[DFT-PBEsol] (100) monoclinic CoCu4 surface (space group C2/m, No. 12), 3.7 Å film: DOS near EF (about ±0.2 eV) = 0.862 states/eV per atom, degree of spin polarisation around EF = -58.07 %, largest on-site spin moment = 1.689 Bohr magnetons